Simulation summary

## Pb2CdUO6 (lead cadmium uranium oxide) in P21/c
r2SCAN results
avg. Bader vol. (Pb): 21.3 Å^3
avg. Bader vol. (Cd): 14.5 Å^3
avg. Bader vol. (U): 14.0 Å^3
avg. Bader vol. (O): 13.8 Å^3

## Ti4InN (titanium indium nitride) in Cmcm
r2SCAN results
avg. Bader vol. (Ti): 13.1 Å^3
avg. Bader vol. (In): 27.2 Å^3
avg. Bader vol. (N): 12.0 Å^3

## TlCl2 (thallium chloride) in I41/a
r²SCAN+rVV10 results
avg. Bader vol. (Tl): 25.2 Å^3
avg. Bader vol. (Cl): 32.0 Å^3

## La4Ir2Zn intermetallic in Cm
r2SCAN results
avg. Bader vol. (La): 26.9 Å^3
avg. Bader vol. (Ir): 31.9 Å^3
avg. Bader vol. (Zn): 30.3 Å^3

## BaLaCu2O5 in P4/mmm
r2SCAN results
avg. Bader vol. (Ba): 21.5 Å^3
avg. Bader vol. (La): 17.1 Å^3
avg. Bader vol. (Cu): 9.5 Å^3
avg. Bader vol. (O): 12.2 Å^3

## K4La3US8 (potassium lanthanum uranium sulfide) in R-3m
r²SCAN+rVV10 results
avg. Bader vol. (K): 21.3 Å^3
avg. Bader vol. (La): 21.5 Å^3
avg. Bader vol. (U): 21.9 Å^3
avg. Bader vol. (S): 35.1 Å^3

## La2NiAg intermetallic in P4/mmm
r2SCAN results
avg. Bader vol. (La): 23.6 Å^3
avg. Bader vol. (Ni): 22.9 Å^3
avg. Bader vol. (Ag): 28.9 Å^3

## CaF2-type PtGa2
r2SCAN results
avg. Bader vol. (Pt): 23.9 Å^3
avg. Bader vol. (Ga): 14.2 Å^3

## C9H12N4S in P-1
r²SCAN+rVV10 results
avg. Bader vol. (C): 9.3 Å^3
avg. Bader vol. (H): 5.7 Å^3
avg. Bader vol. (N): 12.7 Å^3
avg. Bader vol. (S): 30.6 Å^3

## Y2CoSb (yttrium cobalt antimonide) in P21/m
r2SCAN results
avg. Bader vol. (Y): 17.5 Å^3
avg. Bader vol. (Co): 26.4 Å^3
avg. Bader vol. (Sb): 35.9 Å^3

## Ge1 H2 I2 in C2/m
r²SCAN+rVV10 results
avg. Bader vol. (Ge): 19.1 Å^3
avg. Bader vol. (H): 9.9 Å^3
avg. Bader vol. (I): 45.1 Å^3

## C1 Cr2 La1 Si2 in P4/mmm
r2SCAN results
avg. Bader vol. (La): 19.7 Å^3
avg. Bader vol. (Cr): 10.5 Å^3
avg. Bader vol. (Si): 18.9 Å^3
avg. Bader vol. (C): 11.5 Å^3

## Y3Ag in Pnma
r2SCAN results
avg. Bader vol. (Y): 25.0 Å^3
avg. Bader vol. (Ag): 41.3 Å^3

## Y4Co3Ge8 (yttrium cobalt germanide) in Pmm2
r2SCAN results
avg. Bader vol. (Y): 15.5 Å^3
avg. Bader vol. (Co): 14.2 Å^3
avg. Bader vol. (Ge): 21.1 Å^3

## C12H22N4O2 in Fdd2
r²SCAN+rVV10 results
avg. Bader vol. (C): 8.3 Å^3
avg. Bader vol. (H): 6.5 Å^3
avg. Bader vol. (O): 16.9 Å^3
avg. Bader vol. (N): 13.0 Å^3

## Ge1 Ni6 Sb1 in P4/mmm
r2SCAN results
avg. Bader vol. (Ni): 11.0 Å^3
avg. Bader vol. (Ge): 12.6 Å^3
avg. Bader vol. (Sb): 15.8 Å^3

## Sr2Mg5Zn4 in C2/m
r2SCAN results
avg. Bader vol. (Sr): 22.9 Å^3
avg. Bader vol. (Mg): 14.1 Å^3
avg. Bader vol. (Zn): 39.7 Å^3

## BaZnPF in P4/nmm
r2SCAN results
avg. Bader vol. (Ba): 24.4 Å^3
avg. Bader vol. (Zn): 13.8 Å^3
avg. Bader vol. (P): 28.6 Å^3
avg. Bader vol. (F): 14.6 Å^3

## As2 Fr1 Se4 in P-1
r²SCAN+rVV10 results
avg. Bader vol. (Fr): 38.8 Å^3
avg. Bader vol. (As): 22.3 Å^3
avg. Bader vol. (Se): 31.3 Å^3

## RbHgZnCl5 (rubidium mercury zinc chloride) in C2/c
r²SCAN+rVV10 results
avg. Bader vol. (Rb): 27.4 Å^3
avg. Bader vol. (Hg): 20.5 Å^3
avg. Bader vol. (Zn): 12.6 Å^3
avg. Bader vol. (Cl): 32.0 Å^3

## CaPt2Al3 intermetallic in P6/mmm
r2SCAN results
avg. Bader vol. (Ca): 13.2 Å^3
avg. Bader vol. (Pt): 32.9 Å^3
avg. Bader vol. (Al): 9.3 Å^3

## Hf3Ge (hafnium germanide) in I-4
r2SCAN results
avg. Bader vol. (Hf): 19.0 Å^3
avg. Bader vol. (Ge): 24.4 Å^3

## alpha-Zn3(PO4)2 in C2/c
r2SCAN results
avg. Bader vol. (Zn): 11.0 Å^3
avg. Bader vol. (P): 2.8 Å^3
avg. Bader vol. (O): 16.0 Å^3

## ordered Zr0.5Ti0.5N in R-3m
r2SCAN results
avg. Bader vol. (Zr): 11.0 Å^3
avg. Bader vol. (Ti): 8.1 Å^3
avg. Bader vol. (N): 12.0 Å^3